Q: What does HSE06-D3//r²SCAN+rVV10 give for PF3 adsorbed on α-cristobalite SiO2(101) with 4.9 single silanols per nm² (coverage 0.61 per nm², intact) (remark: the same calculation in r2SCAN+rVV10 missed its lab check)?
A: The adsorption energy, negative when adsorption is favourable is -0.30 eV.